Calculated properties

Task: estimate the r2SCAN result for Sc2Os3Al in P6_3/mmc.
Answer: net magnetization 0.00 μ_B/atom